compound	system	method	remark	result
monoclinic Hf0.5Zr0.5O2 (P21/c)	epitaxially strained to the (001) plane of the polar phase at +2% biaxial strain, in its own lowest-energy orientation, single Hf16Zr16O64 SQS	r²SCAN+rVV10	not checked against measurements	average clamped static dielectric constant 18.4; static permittivity normal to the film at fixed strain, with its long axis in the film's plane and its twofold axis in the film's plane 20.9; average high-frequency dielectric constant ε_∞ 4.71; lowest eigenvalue of the clamped static dielectric tensor 15.4; intermediate principal low-frequency dielectric constant at constant strain, ionic plus electronic 18.7; largest principal static dielectric constant at fixed strain 21.0
monoclinic ZrO2, space group P21/c, doped with barium (6.25% of cation sites) and containing 3.12% compensating oxygen vacancies	epitaxially strained to the (001) plane of the polar phase at 0% biaxial strain, in its own lowest-energy orientation, single Zr30Ba2O62 SQS	LDA	not checked against measurements	average clamped static dielectric constant 19.9; static κ normal to the film at fixed strain, long axis out-of-plane, 2-fold axis in-plane 16.9; average high-frequency dielectric constant ε_∞ 5.28; lowest eigenvalue of the clamped static dielectric tensor 16.5; intermediate principal low-frequency dielectric constant at constant strain, ionic plus electronic 21.4; largest principal static dielectric constant at fixed strain 21.7
polar orthorhombic HfO2 (space group Pca2₁)	(101)-oriented film, -1% biaxial strain	GGA-PBEsol	not checked against measurements	average clamped static dielectric constant 21.6; clamped out-of-plane dielectric constant of the film (static) 21.3; average high-frequency dielectric constant ε_∞ 5.14; ε_a at fixed strain (static, long axis) 19.6; constant-strain static dielectric constant, b-axis component 23.4; ε_33^S (static, polar axis c) 21.9
polar orthorhombic (Pca21) HfO2 with Ba on 3.12% of the cation sites and compensating vacancies on 1.56% of the O sites	(111) film at -3% biaxial strain, one quasi-random Hf31BaO63 cell	GGA-PBEsol	not checked against measurements	average clamped static dielectric constant 21.5; clamped out-of-plane dielectric constant of the film (static) 23.7; average high-frequency dielectric constant ε_∞ 5.15; ε_a at fixed strain (static, long axis) 19.0; constant-strain static dielectric constant, b-axis component 22.0; ε_33^S (static, polar axis c) 23.6
monoclinic HfO2, space group P21/c, doped with magnesium (6.25% of cation sites) and containing 3.12% compensating oxygen vacancies	epitaxially strained to the (111) plane of the polar phase at 0% biaxial strain, in its own lowest-energy orientation, single Hf30Mg2O62 SQS	LDA	not checked against measurements; the monoclinic phase is strongly distorted	average clamped static dielectric constant 28.0; static permittivity normal to the film at fixed strain, with its long axis at about 55° to the film's normal, its twofold axis at about 55° to the film's normal and the normal within its acute angle 23.3; average high-frequency dielectric constant ε_∞ 4.89; lowest eigenvalue of the clamped static dielectric tensor 17.4; intermediate principal low-frequency dielectric constant at constant strain, ionic plus electronic 25.4; largest principal static dielectric constant at fixed strain 41.3
P42/nmc-phase Hf0.75Zr0.25O2 whose cation sites are 6.25% Ga and whose O sites are 1.56% vacant, the vacancies compensating the dopant	zero external stress, random alloy modelled by one Hf23Zr7Ga2O63 SQS	HSE	the same calculation in r2SCAN+rVV10 missed its lab check; the tetragonal cell is distorted, and is tetragonal only on average; the cell is held, and may deform if free; functionals disagree widely	average clamped static dielectric constant 28.2; lowest eigenvalue of the clamped static dielectric tensor 19.1; intermediate principal low-frequency dielectric constant at constant strain, ionic plus electronic 29.0; largest principal static dielectric constant at fixed strain 36.3
monoclinic (P21/c) ZrO2 with Ce on 12.5% of the cation sites, with the dopants clustered on neighbouring sites	stress-free, Zr28Ce4O64 cell	HSE	-	average clamped static dielectric constant 21.0; lowest eigenvalue of the clamped static dielectric tensor 18.2; intermediate principal low-frequency dielectric constant at constant strain, ionic plus electronic 21.5; largest principal static dielectric constant at fixed strain 23.4
anatase TiO2 with 1 Zn for Ti and 2 Ta for Ti in 8 formula units	lowest arrangement found, stress-free, space group Cm, the ideal anatase cell's axes a ≤ b, single domain at 0 K and fixed strain	LDA	the same calculation in r2SCAN+rVV10 missed its lab check	isotropic average of the static dielectric tensor 44.0; static dielectric constant ε_0 in the a direction 57.7; static dielectric constant along b 51.9; c-axis static κ 22.2
perovskite-type CaTiO3	epitaxial (110) film, in-plane biaxial strain of -2%, orthorhombic Pnma, pseudocubic a ≤ b, monodomain, 0 K, strain held fixed	r²SCAN+rVV10 with PBEsol's Born charges and ε∞	this method missed its lab check; a very soft mode makes the permittivity uncertain normal to the film; functionals disagree over twofold along one direction; r2SCAN+rVV10 overestimates undoped CaTiO3's permittivity	isotropic average of the static dielectric tensor 380; static relative permittivity along the film normal 680; static dielectric constant ε_0 in the a direction 530; static dielectric constant along b 530; c-axis static κ 77.8
perovskite-type NaTaO3	epitaxial (001) film, in-plane biaxial strain of -1%, orthorhombic Pnma, pseudocubic a ≤ b, monodomain, 0 K, strain held fixed	r²SCAN+rVV10 with PBEsol's Born charges and ε∞	this method missed its lab check; the soft mode is very sensitive to the pseudopotentials	isotropic average of the static dielectric tensor 119; static relative permittivity along the film normal 185; static dielectric constant ε_0 in the a direction 86.7; static dielectric constant along b 86.7; c-axis static κ 185
Si/Sn co-doped tetragonal ZrO2 (P42/nmc) with 6.25% Si and 6.25% Sn on the cation sites	zero external stress, random alloy modelled by one Zr28Si2Sn2O64 SQS	r²SCAN+rVV10	this method missed its lab check; the tetragonal cell is distorted, and is tetragonal only on average; the cell is held, and may deform if free	average clamped static dielectric constant 40.5; lowest eigenvalue of the clamped static dielectric tensor 18.1; intermediate principal low-frequency dielectric constant at constant strain, ionic plus electronic 50.3; largest principal static dielectric constant at fixed strain 53.1
P42/nmc-phase HfO2 whose cation sites are 12.5% Gd and whose O sites are 3.12% vacant, the vacancies compensating the dopant	epitaxially strained to the (001) plane of the polar phase at +2% biaxial strain, in its own lowest-energy orientation, single Hf28Gd4O62 SQS	LDA	the same calculation in r2SCAN+rVV10 missed its lab check; the tetragonal cell is distorted, and is tetragonal only on average	average clamped static dielectric constant 23.1; ε_⊥ at constant strain (4-fold axis in-plane) 24.7; lowest eigenvalue of the clamped static dielectric tensor 18.9; intermediate principal low-frequency dielectric constant at constant strain, ionic plus electronic 23.3; largest principal static dielectric constant at fixed strain 27.1
NaCl-type MgO–BeO superlattice with (001) orientation	4 and 2 cation planes in turn, stress-free, space group Pmn21, pseudocubic axes a ≤ b, single domain at 0 K and fixed strain	LDA	not checked against measurements; the rock-salt cell is probably only metastable; r2SCAN+rVV10 misses the rise in permittivity seen in real (Be,Mg)O films	isotropic average of the static dielectric tensor 10.6; static dielectric constant along the stacking direction 11.3; static dielectric constant ε_0 in the a direction 10.3; static dielectric constant along b 10.3; c-axis static κ 11.3
polar o-phase (Pca21) ZrO2 containing uncompensated O vacancies at a site concentration of 3.12%	(111)-oriented film, 0% biaxial strain, Zr32O62 supercell	r²SCAN	not checked against measurements	average clamped static dielectric constant 25.7; clamped out-of-plane dielectric constant of the film (static) 25.9; average high-frequency dielectric constant ε_∞ 5.49; ε_a at fixed strain (static, long axis) 22.2; constant-strain static dielectric constant, b-axis component 27.6; ε_33^S (static, polar axis c) 27.3
polar orthorhombic (Pca21) Hf0.5Zr0.5O2 with Mg on 3.12% of the cation sites and compensating vacancies on 1.56% of the O sites	(111) film, +1% epitaxial strain, one Zr16Hf15MgO63 SQS supercell	LDA	not checked against measurements	average clamped static dielectric constant 23.8; clamped out-of-plane dielectric constant of the film (static) 23.6; average high-frequency dielectric constant ε_∞ 5.25; ε_a at fixed strain (static, long axis) 20.6; constant-strain static dielectric constant, b-axis component 25.8; ε_33^S (static, polar axis c) 25.1
tetragonal (P42/nmc) ZrO2 with Al on 6.25% of the cation sites and Ta on 6.25% of the cation sites	clamped to the polar phase's (001) plane at +2% biaxial strain, in its own lowest orientation, one quasi-random Zr28Al2Ta2O64 cell	r²SCAN+rVV10	this method missed its lab check; the tetragonal cell is distorted, and is tetragonal only on average	average clamped static dielectric constant 29.2; ε_⊥ at constant strain (4-fold axis in-plane) 33.8; lowest eigenvalue of the clamped static dielectric tensor 17.9; intermediate principal low-frequency dielectric constant at constant strain, ionic plus electronic 33.5; largest principal static dielectric constant at fixed strain 36.2